DFT results

Formula; Space group; System; Functional; Result; experimental value
tetragonal Be7Sn9As16; I-4, no. 82; -; r²SCANh; calculated E_g 0.00 eV; -
BaSb2O4; C2/m; -; r²SCAN+rVV10; "calculated density 5.10 g/cm3; formation energy ΔE_cp relative to the most competing phases 6 meV atom⁻¹; cohesive energy 4.73 eV/atom"; -
triclinic AgZn16Si15O48; P1, no. 1; -; r2SCAN; bulk modulus K 81 GPa; -
orthorhombic HfTi2Mn; Immm, no. 71; -; r2SCAN; ΔE_f -0.06 eV/atom; -
La5Si3; P63/mcm; (10-12) surface; LDA; WF 3.10 eV; -
Li5GaGe2O8; P21; -; r2SCAN; bulk modulus K 75 GPa; -
BaPd2PbAs; I4/mmm; (114) surface; RPBE; "adsorption energy of atomic oxygen at the GGA-RPBE level 0.65 eV; adsorption energy of atomic carbon at the GGA-RPBE level 2.98 eV; RPBE adsorption energy difference E_ads(C) − E_ads(O) 2.329 eV"; -
monoclinic In3AsP2; Cc, no. 9; -; r²SCAN with spin-orbit coupling; "linear spin-splitting coefficient at the conduction band minimum (r2SCAN) 0.01 eV Å; relative weight of the Rashba component in the r2SCAN conduction-band-edge spin texture 0.00 %; valley splitting energy at the top of the valence band with the r2SCAN meta-GGA 0.000 meV"; -
orthorhombic BiCuTe2; Pnma, no. 62; -; r2SCAN; ion-clamped dielectric constant (r²SCAN) 19.53; -
trigonal Zn5Al7; P-3m1, no. 164; -; r2SCAN; volume per atom 15.3 Å3/atom; -
monoclinic RbAgZrTe3; P21/m, no. 11; -; r2SCAN; magnetic moment per atom 0.00 μB/atom; -
orthorhombic CaCu2In; Pmma, no. 51; -; r2SCAN; calculated E_g 0.00 eV; -
MnFeGe; P-3m1; -; r2SCAN; "max. atomic moment 3.74 Bohr magnetons; volume magnetization μ_0M 0.50 T; absolute value of the spin polarization at E_F 23 %; magnetic energy difference ΔE = E_other − E_FM (lowest-energy other order) -26 meV per magnetic atom"; -
hcp Cu; -; -; r²SCAN+rVV10; "calculated density 9.34 g/cm3; cohesive energy 4.12 eV/atom; electronic DOS g(E_F) 0.311 per eV per atom"; Cu (Fm-3m): density 8.96 g/cm³ (at STP), cohesive energy 81.2 kcal/mol (at 0 K)
PaZrCo; P4/mbm; (332) surface, no spin; r2SCAN; surface energy γ 1.76 J/m²; -
tetragonal CoOs2B2 (301) surface; P4/mbm, no. 127; -; r2SCAN; surface energy γ 2.45 J/m²; -